First-principles data

## Bi$_4$Y$_5$Se(1 0 0) surface [I4/m], t$_{film}$ = 14.5 Å
DFT-PBEsol results
density of states within about 0.2 eV of the Fermi level: 0.251 states/eV per atom

## ZnPt$_5$Co$_4$(1 1 0) surface [P4/mmm], t$_{film}$ = 7.6 Å
WC results
density of states within about 0.2 eV of the Fermi level: 1.353 states/eV per atom
spin polarisation near the Fermi level: -66.38 %
largest spin moment on one atom: 2.062 μB

## Mo$_2$Ta$_2$C$_3$(0 0 1) surface [C2/m], t$_{film}$ = 5.2 Å
DFT-HSE06 results
density of states within about 0.2 eV of the Fermi level: 0.378 states/eV per atom

## Ni3AgSn2Sb [Cm], (010) surface, 10.3 Å film
GAM results
density of states within about 0.2 eV of the Fermi level: 0.602 states/eV per atom

## InAu$_2$(1 0 0) surface [Cmc2$_1$], t$_{film}$ = 6.6 Å
DFT-PBEsol results
remark: doubtful: the cells may differ in a second way, such as a distortion that only some of them made, so their differences needn't come from the stated change
density of states within about 0.2 eV of the Fermi level: 0.383 states/eV per atom

## CuAg$_4$La$_5$(1 0 1) surface [P4/mmm], t$_{film}$ = 3.6 Å
DFT-HSE06 results
density of states within about 0.2 eV of the Fermi level: 1.023 states/eV per atom

## Al$_4$Pd$_3$Mn(1 1 0) surface [P4/mmm], t$_{film}$ = 6.3 Å
DFT-r2SCAN results
density of states within about 0.2 eV of the Fermi level: 0.433 states/eV per atom
spin polarisation near the Fermi level: -5.68 %
largest spin moment on one atom: 3.981 μB

## Zn$_4$CuSc$_5$ [P4/mmm]
DFT-HSE06 results
density of states within about 0.2 eV of the Fermi level: 0.538 states/eV per atom

## Zn$_2$Rh$_2$Y(1 0 0) surface [P4/mbm], t$_{film}$ = 14.4 Å
r²SCAN-L results
density of states within about 0.2 eV of the Fermi level: 0.412 states/eV per atom

## AlCu$_2$LaMg(1 0 0) surface [I$\bar{4}$m2], t$_{film}$ = 8.3 Å
r²SCAN+SOC results
remark: doubtful
density of states within about 0.2 eV of the Fermi level: 0.804 states/eV per atom

## CaAu3Sn3 [P21/m], (110) surface, 8.0 Å film
DFT-HSE06 results
density of states within about 0.2 eV of the Fermi level: 0.287 states/eV per atom

## SnPd$_2$Ca, thin (001)-oriented layer, roughly 11 angstroms thick, using the ordered phase's crystallographic axes, outermost calcium atoms replaced by cadmium
DFT (LDA) results
density of states within about 0.2 eV of the Fermi level: 0.502 states/eV per atom